Simulation summary

compound & space group & case & theory & remark & result \\
\hline
reaction Ru(dmbd)(CO)3* → Ru(dmbd)(CO)2* + CO* on Ru(0001) precovered with 7.5 H per nm² & - & 1.59 nm² cell, dmbd: 2,3-dimethylbutadiene & harmonic transition-state theory on r2SCAN+rVV10//rev-vdW-DF2 & the same calculation in rev-vdW-DF2 missed its lab check on clean surfaces' barriers; a ligand is bound by another atom than usual; may be too fast, as any rise to the separated fragments isn't counted & log10(k$_{f}$/s⁻¹) at 200 °C 10.5; log10(k$_{f}$/s⁻¹) at 300 °C 11.1; log10(k$_{f}$/s⁻¹) at 400 °C 11.5 \\
HfSiO4 & I41/amd & interstitial K & DFT-HSE06 & this charge state isn't settled & closest potassium–oxygen distance, charge state -1 2.18 Å \\
antiparallel-stacked heterobilayer of PtS$_{2}$ atop H-phase MoTe$_{2}$ with the stacking sequence AbA AcB & - & stacking listed bottom to top, anions in uppercase, layers strained to a common in-plane lattice constant & rev-vdW-DF2 & not checked against measurements; sensitive to the choice of valence shells & E − E(AbA BaC) 94.06 meV per unit cell; interlayer separation measured between the facing planes of atoms 3.844 Å \\
the third transition state in the aqueous cleavage of the Ga-As bond of Ga(OH)2(H2O)-AsH2 (a cluster model of GaAs) by H2SO4 & - & 3 further explicit waters, etchant at 1 mol/L, its parts already together, a path on which the metal first binds the new group; at this point: Ga-As breaks & B3LYP-D4/C-PCM & - & distance between the central Ga and the leaving As 3.273 Å; unsigned wavenumber of the imaginary mode 49 1/cm \\
the gas-phase dissociation RuMeF2 → RuF2 + CH3 & - & - & CCSD(T)//ωB97X-D3(BJ) & not checked against measurements & bond dissociation energy D_0 1.99 eV \\
cuprite Cu$_{2}$O & - & point defect Zn$_{\mathrm{i}}$ & DFT-r2SCAN & - & net atomic charge of Zn from Bader analysis, defect charge state +1 0.37 e; net atomic charge of Zn from Bader analysis, defect charge state 0 0.17 e \\
adsorption system of SiH$_{2}$I$_{2}$ on hydroxylated TiO$_{2}$(001) (anatase), 4.7 terminal OH nm^-2 & - & not dissociated, surface concentration 0.78E14 cm-2 & RPBE-D3//r2SCAN+rVV10 & not checked against measurements; the real surface's reconstruction is left out; at best metastable, as a reacted form is lower in r2SCAN+rVV10 & E$_{slab}$+ads − E$_{slab}$ − E$_{ads}$,free -0.64 eV \\
tin–bismuth neutral-atom pair in isolation & - & lowest-energy state found, with respect to the isolated atoms & scalar-relativistic PBE0 & not checked against measurements; lacks spin-orbit coupling, which matters here & interaction energy at a separation of 2 Å 3.063 eV; interaction energy at a separation of 2.2 Å -0.309 eV; interaction energy at a separation of 2.4 Å -1.590 eV \\
third intermediate in the aqueous cleavage of the Si-O bond of SiH-O at a corner of the cage Si4O6, whose other corners bear H (a cluster model of hydrogen silsesquioxane) by water (helped by H3PO4) & - & 3 further explicit waters, etchant at 1 mol/L, associative path; at this point: adduct & B3LYP-D4/C-PCM & - & distance between the central Si and the leaving O 1.712 Å \\
ZrB$_{2}$ & P6/mmm & Cu$_{\mathrm{i}}$ migration & optB86b-vdW on r2SCAN geometries & not checked against measurements; may not be converged with the cell's size & solution energy at the highest saddle point, relative to bulk Cu 9.01 eV \\
bare NiSi(010), in the setting Pnma, whose b is the shortest axis & - & Ge atom (in GeH3; bonded to 3 H, and to Si and 2 Ni of the surface) of reacted GeH4 (split into GeH3 (on Ni and Si) and H (on Si)), coverage 0.89 per nm² & r2SCAN ΔSCF on r2SCAN+rVV10 geometries & its lab check passed, but had no case like this; the thin slab distorts; the surface is metastable, as it has a lower form; a 3p hole stands in for the 3d one; other products may be lower & germanium 3d5/2 electron binding energy below the Fermi level after calibration against a single experimental peak 29.78 eV \\
wurtzite Al$_{0.67}$Sc$_{0.33}$N co-doped with Zn (8.33% of cation sites) and Ti (8.33% of cation sites) & - & fully relaxed, single Al$_{24}$Sc$_{16}$Ti$_{4}$Zn$_{4}$N$_{48}$ SQS & r2SCAN+rVV10 & - & mean Born effective charge of zinc at right angles to the c axis 1.89 e; mean BEC of Zn along c 2.08 e; mean Born effective charge of nitrogen at right angles to the c axis -2.83 e; mean BEC of N along c -3.04 e \\
gaseous Ir(EtCp)(chd) & - & 10 Pa in 100 Pa of N2, chd: 1,3-cyclohexadiene & unimolecular rate theory on CCSD(T)//PBE0-D3(BJ) & the same calculation in ωB97M-V missed its lab check on main-group rates; faster routes may be missing & log10 of the upper-bound overall first-order rate of one-step unimolecular decomposition in s⁻¹ at 100 °C -28.2; log10 of the upper-bound overall first-order rate of one-step unimolecular decomposition in s⁻¹ at 200 °C -18.1; log10 of the upper-bound overall first-order rate of one-step unimolecular decomposition in s⁻¹ at 300 °C -11.6; log10 of the upper-bound overall first-order rate of one-step unimolecular decomposition in s⁻¹ at 400 °C -7.0; temperature at which the maximum estimate of the total one-step unimolecular dissociation rate reaches 0.01 s⁻¹ 555 °C \\
gaseous Te(SiMe3)2 & - & name: bis(trimethylsilyl)tellurium & ωB97M-V//ωB97X-D3(BJ) & the ion is at best metastable & Si 3p contribution to the orbital occupied by the extra electron at the optimized anion geometry 34 %; Te 5p contribution to the orbital occupied by the extra electron at the optimized anion geometry 31 %; Si 3s contribution to the orbital occupied by the extra electron at the optimized anion geometry 16 %; H 1s contribution to the orbital occupied by the extra electron at the optimized anion geometry 6 %; C 2p contribution to the orbital occupied by the extra electron at the optimized anion geometry 6 %; proportion of the additional electron's orbital in the relaxed negative ion not described by the free atoms' occupied shells 5 % \\
wurtzite GaN & P6$_{3}$mc & nearest-neighbor Fe$_{\mathrm{Ga}}$–H$_{\mathrm{i}}$ pair, charge +1, C3v symmetry, local vibrational mode: the 3rd highest of 3, mostly of atoms other than the defect's H, in a phonon gap & DFT-r2SCAN & its lab check passed, but had no case like this & wave number within the harmonic approximation 477 1/cm; wavenumber ν̃ in the harmonic approximation for ²H on the defect's H site 468 1/cm; harmonic frequency ω with nitrogen-15 substituted for one nitrogen-14 atom at a distance of 1.02 Å from the defect's hydrogen 468 1/cm \\
zinc-blende GaP & - & point defect Cu$_{\mathrm{i}}$, q = +1, defect density 1×10²⁰ cm⁻³, RTA at 300 K, without phonon-carrier scattering & HSE06 (partly with r2SCAN force constants) + T-matrix and Boltzmann transport & the same calculation in r2SCAN missed its lab check on dopants that give free carriers; the defect's scattering is probably a little low; may not be converged in the phonon mesh & frequency below which phonons carry 50% of the heat 1.4 THz; phonon mean free path ℓ at which the normalised accumulated κ is 50% 570 nm \\
amorphous MoO3 with 4.1 OH per nm² (a model of molybdenum's native oxide) & - & reaction OH* + Hacac → acac* + H2O (Hacac = acetylacetone (enol)), 1.46 nm² cell & r2SCAN+rVV10 & one patch of a glass that a learned potential made & Bader net atomic charge of the reacting Mo at the saddle point 2.77 e; Bader net atomic charge of the reacting H at the saddle point 0.66 e \\
Al$_{2}$O$_{3}$ (amorphous) between the (110) faces of two tungsten electrodes & - & O atom (bonded to 3 Al at 1.85 to 1.86 Å; 4.0 Å into the amorphous Al2O3 from the electrode's outer plane) in a stack & PBEsol ΔSCF on r2SCAN geometries & atoms' shifts narrowly missed their lab check; one small model of the interface; the stack has a lower, rebuilt form; the oxide's binding energies are probably too high & O 1s CEBE (zero at E$_{F}$, scale calibrated to one measured line) 531.86 eV \\
bare TiN(100) surface & - & reaction [C4H9O3P]H* + RuO4 → [C4H9O3P]ORuO2(OH)* at a full inhibitor layer of butylphosphonic acid (bound by BuPO3H2 → PC4H10O3* + ½ H2; 5.6 per nm²), 1.78 nm² surface unit cell & r2SCAN+rVV10 & not checked against measurements; its electronic state is in doubt & reaction energy from the separated reactants to the adsorbed products -1.60 eV \\
substitutional F at the O site in amorphous Ga$_{2}$O$_{3}$ & - & at an O site with original Ga–O bond lengths of 1.81, 1.87 and 1.92 Å, E$_{F}$ at the CBM, referenced to ½F$_{2}$ and ½O$_{2}$ & DFT-HSE06 & a learned potential made the glass; not checked against measurements; one site in one model; includes a lasting rearrangement of the glass & formation energy of the defect in the -1 charge state 0.30 eV \\
In segregated at the Σ5 (210)[001] symmetric tilt grain boundary in fcc Cu & - & replacing Cu at the most compressed boundary site, coverage of one solute atom per 0.86 nm² & DFT-r2SCAN & this method missed its lab check & E$_{seg}$ relative to a substitutional site in bulk Cu (negative if bound) 0.02 eV \\
Gd,Sc-codoped polar orthorhombic (Pca2_1) HfO$_{2}$ with Gd on 6.25% and Sc on 6.25% of the cation sites and compensating vacancies on 3.12% of the O sites & - & zero pressure, single Hf$_{28}$Gd$_{2}$Sc$_{2}$O$_{62}$ SQS realization, uniform (no nucleation or domain walls) switching via Pbcm with through-plane O displacement past the cations & DFT-r2SCAN & the same calculation in r2SCAN+rVV10 missed its lab check; real films switch at far lower fields & theoretical intrinsic coercivity from the steepest slope of the polarization-reversal path, forward 21.3 MV/cm; backward intrinsic coercive field (maximum-slope estimate from the switching path) 22.6 MV/cm \\
scandium–chromium neutral-atom pair in isolation & - & most stable electronic state found, plus sign indicates excess positive charge on the Cr side & scalar-relativistic r2SCAN & - & dipole moment at R = 0.2 Å 1.15 D; dipole moment at R = 0.25 Å 1.16 D; dipole moment at R = 0.3 Å -1.96 D; dipole moment at R = 0.35 Å -2.02 D; dipole moment at R = 0.4 Å -2.08 D; dipole moment at R = 0.45 Å -2.13 D \\
hydroxylated monoclinic ZrO$_{2}$(001) surface bearing 7.5 bridging OH/nm² & - & etch step *Zr + *OH + HF(g) → *Zr-F + H2O(g) (HF turning OH into H2O), surface unit cell of 1.07 nm² & HSE06-D3(BJ)//r2SCAN+rVV10 & not checked against measurements & binding energy of the reactant on the surface before reaction (negative if bound) -0.48 eV; energy of reaction between the separated reactants and the separated products -0.27 eV; energy change from the separated reactants to the products as adsorbed, desorption not included -0.82 eV \\